Simulation summary

ωB97M-V//r²SCAN+rVV10 run on amorphous Si₃N₄, surface groups: 4.3 NH₂/nm² + 4.3 NH/nm², Mo(CO)6 adsorbed on a full inhibitor layer of benzenethiol (bound by PhSH + NH2* → C6H5S* + NH3; 3.4 per nm²), less one molecule per cell,, A = 1.16 nm² per cell (remark: not checked against measurements; one patch of a glass that a learned potential made; the slab has a lower form) finished: molecular adsorption energy (negative if bound) = -0.52 eV
PBEsol run on MnP-type NiSi(010) / 7 atomic planes of N-terminated rock-salt TiN(111) / bcc Mo(110) junction, stack given from the bottom up, 5/19/20 in-plane cell matching, maximum strain 3%, parallel close-packed rows (remark: the same calculation in r2SCAN missed its lab check; an idealized interface; a lower structure may exist) finished: work of adhesion (between the lower NiSi and the TiN) = 3.04 J/m², adhesion strength as work of adhesion, TiN to overlying Mo = 5.76 J/m2
B3LYP-D4/C-PCM run on aqueous cleavage of the Si-O bond of Si(OSi(OH)3)(OH)2-OSi(OH)3 (a cluster model of SiO2) by acid hydrolysis with H3O⁺, associative attack at 1 molar etchant, with 3 more water molecules included explicitly (remark: this method missed its lab check; probably too high, as the hydronium must stay beside the bond) finished: Gibbs free energy increase at 25 °C between the two points that define the ωB97M-V barrier = 81.5 kJ mol⁻¹
optB88-vdW//r²SCAN+rVV10 run on a-SiO₂ with an OH site density of 4.1 sites/nm², reaction O-H* + Ru(chd)(CO)3 → O-Ru(CO)3(chd·H)* (Ru(chd)(CO)3 = tricarbonyl(1,3-cyclohexadiene)ruthenium) at a full inhibitor layer of acetic acid (bound by AcOH + OH* → C2H3O2* + H2O; 3.4 per nm²), less one molecule per cell,, A = 1.45 nm² per cell (remark: not checked against measurements; an unconfirmed saddle; one patch of a glass that a learned potential made; the slab has a lower form) finished: ETS relative to the separated reactants = 0.54 eV, activation barrier from the adsorbed state = 1.40 eV, inhibitor-induced shift in transition-state energy (inhibited minus uninhibited surface, each at its best site) = 0.88 eV
r²SCAN run on low-density amorphous InGaZnO₄ (4.75 g/cm³), O atom (bonded to 1 Ga and 2 Zn; 3.87 Å from the defect) at interstitial H (charge -1; as H on metal; nearest metals Ga at 1.6 Å, Ga at 2.0 Å, Ga at 2.8 Å, Zn at 3.3 Å and In at 3.4 Å) (remark: such values missed their lab check; a learned potential made the glass; usually not the lowest form at this charge) finished: C_Q(¹⁷O) = 5.29 MHz, quadrupolar asymmetry = 0.10
HSE06 on r²SCAN geometries run on a-GaZnO (Ga:Zn = 1:1), Zn atom (bonded to 4 O at 1.87 to 2.11 Å), defect-free quenched configuration #2 (remark: such values missed their lab check; a learned potential made the glass) finished: C_Q(⁶⁷Zn) = -26.0 MHz
B2GP-PLYP-D3(BJ)//ωB97X-D3(BJ) run on gaseous SnH3(OH), name: trihydrido(hydroxo)tin (remark: not checked against measurements; the ion is at best metastable) finished: EA (adiabatic) = -0.13 eV, anion vertical detachment energy = 1.28 eV
RPBE-D3(0) on r²SCAN+rVV10 geometries run on one H2 molecule on free-standing monolayer 1H-WS2 with two S vacancies, one in each face and as close as they can be (remark: r2SCAN+rVV10 missed its lab check on the few such cases measured; the molecule can also react with the sheet) finished: physical adsorption energy (negative = energetically favorable) = -0.102 eV